Calculated properties

orthorhombic ordered Si0.75Ge0.25O2 (Cmmm, No. 65); DFT (PBEsol); lowest optical phonon at the zone centre (negative if imaginary): 198.7 cm⁻¹